{"formula": "Cs2SiH6", "sg": "Fm-3m", "case": "(110) surface plane, film thickness 11.8 Å", "xc": "DFT (LDA)", "conduction band minimum below the vacuum level [eV]": 2.3}
{"formula": "Ga3Al2P5", "sg": "C2", "case": "(100) surface plane, film thickness 4.3 Å", "xc": "HISS", "conduction band minimum below the vacuum level [eV]": 4.0}
{"formula": "Rb2HgO2", "sg": "I4/mmm", "case": "(110) surface plane, film thickness 8.7 Å", "xc": "DFT (r2SCAN)", "conduction band minimum below the vacuum level [eV]": 1.4}
{"formula": "TiGeO4", "sg": "I-4m2", "case": "(100) surface plane, film thickness 7.4 Å", "xc": "hybrid DFT (HSE06)", "conduction band minimum below the vacuum level [eV]": 3.6}